1. LaPtAsO₆ (No. 149): GGA-PBEsol (remark: without LO-TO splitting) highest-frequency Γ mode without LO–TO splitting 700 cm^-1
2. SrAl₄ (No. 139), on the lattice of SrMg4: r²SCAN electronic density of states near the Fermi level (within about 0.2 eV) 0.549 states/eV per atom, intraband plasma frequency ωp (isotropic average) 5.705 eV, ħω_p,ab 5.093 eV, c-axis Drude plasma frequency 6.765 eV, ρ × λ (directional average) 13.27 10⁻¹⁶ Ω m², in-plane ρ0 × λ (⊥ c) 17.09 10⁻¹⁶ Ω m²